Calculated properties

Formula; Theory; Remark; Result
amorphous Al36B25Si22Ge17 oxide; r2SCAN with HSE06's shift; a learned potential made the glass; "calculated Eg (Tauc) 5.312 eV; index of refraction (n) for 633 nm light 1.554"
amorphous Si67Zr18Al15 oxide; r2SCAN with HSE06's shift; a learned potential made the glass; "calculated Eg (Tauc) 5.815 eV; index of refraction (n) for 633 nm light 1.595"
amorphous Si11As8Te81; r2SCAN with HSE06's shift; "a learned potential made the glass; this method failed a lab check: Tauc gap, between like materials"; calculated Eg (Tauc) 0.629 eV
amorphous Zr0.56Hf0.37La0.07O1.087N0.585; r2SCAN with HSE06's shift; a learned potential made the glass; "calculated Eg (Tauc) 3.410 eV; index of refraction (n) for 633 nm light 2.411"
amorphous Al0.6Ca0.4O0.762N0.359; r2SCAN with HSE06's shift; a learned potential made the glass; "calculated Eg (Tauc) 4.205 eV; index of refraction (n) for 633 nm light 1.858"
amorphous 85.1ZrO2–12.1Ta2O5–2.9La2O3 (mol%); r2SCAN with HSE06's shift; a learned potential made the glass; "calculated Eg (Tauc) 4.875 eV; index of refraction (n) for 633 nm light 2.181"
amorphous Ta76Ga13Nb11 oxide; r2SCAN with HSE06's shift; a learned potential made the glass; "calculated Eg (Tauc) 4.601 eV; index of refraction (n) for 633 nm light 2.071"
amorphous Si0.61Al0.3Zr0.09O0.722N0.752; r2SCAN with HSE06's shift; a learned potential made the glass; "calculated Eg (Tauc) 4.042 eV; index of refraction (n) for 633 nm light 1.891"
amorphous Ge29Sb17Se30Te24; r2SCAN with HSE06's shift; "a learned potential made the glass; this method failed a lab check: Tauc gap, between like materials"; calculated Eg (Tauc) 0.731 eV
amorphous 46.5In2O3–27.9WO3–8.5Al2O3–17.1HfO2 (mol%); r2SCAN with HSE06's shift; a learned potential made the glass; "calculated Eg (Tauc) 3.620 eV; index of refraction (n) for 633 nm light 2.044"
amorphous Si65Zr20Al15 oxide; r2SCAN with HSE06's shift; a learned potential made the glass; "calculated Eg (Tauc) 5.686 eV; index of refraction (n) for 633 nm light 1.614"
amorphous Ge37In13Se50; r2SCAN with HSE06's shift; "a learned potential made the glass; this method failed a lab check: Tauc gap, between like materials"; calculated Eg (Tauc) 0.521 eV
amorphous Si95Na5 oxide; r2SCAN with HSE06's shift; a learned potential made the glass; "calculated Eg (Tauc) 7.664 eV; index of refraction (n) for 633 nm light 1.488"
amorphous Si94Al6 oxynitride with 76% N; r2SCAN with HSE06's shift; a learned potential made the glass; "calculated Eg (Tauc) 4.965 eV; index of refraction (n) for 633 nm light 1.922"
amorphous 53.6HfO2–34.6ZrO2–6.1Ta2O5–5.6Al2O3 (mol%); r2SCAN with HSE06's shift; a learned potential made the glass; "calculated Eg (Tauc) 5.046 eV; index of refraction (n) for 633 nm light 2.090"
amorphous Ge41Si25Se29S5; r2SCAN with HSE06's shift; "a learned potential made the glass; this method failed a lab check: Tauc gap, between like materials"; calculated Eg (Tauc) 0.968 eV
amorphous 40.1Ta2O5–39.4HfO2–14.6ZrO2–5.8Nb2O5 (mol%); r2SCAN with HSE06's shift; a learned potential made the glass; "calculated Eg (Tauc) 4.680 eV; index of refraction (n) for 633 nm light 2.099"
amorphous Si0.54Ba0.38Y0.08O0.725N0.57; r2SCAN with HSE06's shift; a learned potential made the glass; "calculated Eg (Tauc) 3.813 eV; index of refraction (n) for 633 nm light 1.899"
amorphous 66.7SiO2–14.6MgO–14.6ZnO–4.2Al2O3 (mol%); r2SCAN with HSE06's shift; a learned potential made the glass; "calculated Eg (Tauc) 5.325 eV; index of refraction (n) for 633 nm light 1.558"
amorphous 35.1Al2O3–64.9HfO2 (mol%); r2SCAN with HSE06's shift; a learned potential made the glass; "calculated Eg (Tauc) 5.751 eV; index of refraction (n) for 633 nm light 1.904"
amorphous 69.3HfO2–17La2O3–9.2Al2O3–4.6Lu2O3 (mol%); r2SCAN with HSE06's shift; a learned potential made the glass; "calculated Eg (Tauc) 5.599 eV; index of refraction (n) for 633 nm light 2.016"
amorphous Si15As6Se79; r2SCAN with HSE06's shift; "a learned potential made the glass; this method failed a lab check: Tauc gap, between like materials"; calculated Eg (Tauc) 1.708 eV
amorphous Si0.88Mg0.12O1.716N0.11; r2SCAN with HSE06's shift; a learned potential made the glass; "calculated Eg (Tauc) 6.096 eV; index of refraction (n) for 633 nm light 1.537"
amorphous 68.1SiO2–27.2GeO2–4.7P2O5 (mol%); r2SCAN with HSE06's shift; a learned potential made the glass; "calculated Eg (Tauc) 6.085 eV; index of refraction (n) for 633 nm light 1.502"